DFT results

BeCd3Zn2Te6 in P1, neutral Te vacancy (site 4 of 6), 24-atom cell by M08-HX => theoretical widest DOS gap near the Fermi level E_F 3.693 eV, theoretical E_gap (HOMO-LUMO) 3.693 eV
rutile TiO2 in P42/mnm, Pt substituting for Ti, 1 in 8 by GFN1-xTB (tight binding) => theoretical widest DOS gap near the Fermi level E_F 1.335 eV, theoretical E_gap (HOMO-LUMO) 1.335 eV [lab value: undoped TiO2 (rutile, P42/mnm): band gap = 3.05 eV (crystalline)]